Compound, Symmetry, Functional, Result
ordered Mg₀.₅Zn₀.₅Te, No. 160, r2SCAN + spin-orbit coupling, "undoped Seebeck coefficient (a, 900 K) -627 μV/K; undoped Seebeck coefficient (c, 900 K) -521 μV/K"
SrMgGe, P4/nmm, DFT-r2SCAN, mean phonon frequency (Sr) 101 cm-1; mean phonon frequency (Mg) 224 cm-1; mean phonon frequency (Ge) 129 cm-1
Li2NiO2, Immm, r2SCAN+U, highest phonon frequency 741 cm-1; highest longitudinal phonon frequency at gamma 741 cm-1; mean phonon frequency 418 cm-1; Debye temperature of the mean phonon frequency 801 K; widest phonon gap 0 cm-1; zero point energy 77.7 meV/atom
CaBiCuS₃, No. 11, DFT-r2SCAN, "rms displacement at 298 K (Cu, a) 0.145 Å; rms displacement at 298 K (Cu, b) 0.136 Å; rms displacement at 298 K (Cu, c) 0.132 Å; rms displacement at 298 K (S, a) 0.105 Å; rms displacement at 298 K (S, b) 0.097 Å; rms displacement at 298 K (S, c) 0.107 Å"